Calculated properties

At the HSE level, Mg3Pd5AuZn3 [Imm2] (remark: doubtful: the cell and its end members may not have kept one structure) shows a mixing energy relative to MgPd₂Zn and MgAu₂Zn in the I4/mmm structure of 6.157 meV/atom.